| Formula | Symmetry | System | Functional | Result |
|---|---|---|---|---|
| Mg2AlB4O | R-3m | - | r²SCAN | formation energy -0.87 eV per atom |
| MgHg3As16 | P1 | - | r²SCAN | volume 25.1 Å³ per atom |
| Na3Mg5V2O7F3 | P4/mmm | temperature: 300 | Boltzmann equation in PET-OMat, on a structure that the potential relaxed and DFT didn't | mean lattice thermal conductivity at 300 K by the Boltzmann equation in a learned potential 7.42 W/(m K); lattice thermal conductivity in its best direction at 300 K by the Boltzmann equation in a learned potential 9.49 W/(m K); lattice thermal conductivity in its worst direction at 300 K by the Boltzmann equation in a learned potential 3.29 W/(m K); ratio of the best direction's lattice thermal conductivity to the worst's at 300 K by the Boltzmann equation in a learned potential 2.88; mean lattice thermal conductivity with one isotope of each element at 300 K by the Boltzmann equation in a learned potential 7.51 W/(m K); mean width of the phonons, as a share of their frequency, at 300 K by the Boltzmann equation in a learned potential 3.67 % |
| (101) orthorhombic NiSmH4 surface | Cmcm | spin polarisation off | r²SCAN | surface energy 0.92 J/m² |
| hexagonal TcVSi | P-62m | - | r²SCAN | calculated band gap 0.00 eV |
| tetragonal Ru2SrAs2 | I4/mmm | - | r2SCAN, with independent particles | film's extinction coefficient k at 365 nm 1.61; film's refractive index n at 365 nm 1.98 |
| ThVO4Cl | C2/m | - | r2SCAN+rVV10 | density 5.25 g/cm³; energy above competing phases -49 meV/atom; cohesive energy 6.58 eV/atom |
| LiPdGa | P3m1 | spin-orbit: if heavy | phonons alone in r2SCAN, at 300 K | phonon-limited resistivity at 300 K in r2SCAN, with any correction for spin-orbit coupling 21.98 μΩ cm; mean free path of electrons at 300 K in r2SCAN, with any correction for spin-orbit coupling 6.3 nm |
| monoclinic AuBiPb3S5 | Cm | - | rev-vdW-DF2 | volume 26.2 Å³ per atom |
| cubic AlZr7 | Fm-3m | - | r²SCAN | volume 22.4 Å³ per atom |
| hexagonal Y3O2Cl | P63/mmc | - | r²SCAN | spin polarisation of the current, negative for the minority spin 0.00 %; lowest plasma frequency of any direction 1.28 eV; highest plasma frequency of any direction 1.74 eV; resistivity times mean free path 69.4 10⁻¹⁶ Ω m²; resistivity times mean free path, along the best axis 60.8 10⁻¹⁶ Ω m²; resistivity times mean free path, along the worst axis 96.5 10⁻¹⁶ Ω m² |
| In3Se2S2 | C2/m | - | r²SCAN | density 5.60 g/cm³; energy above competing phases 54 meV/atom; cohesive energy 3.27 eV/atom; states at Fermi level 0.17 per eV per atom |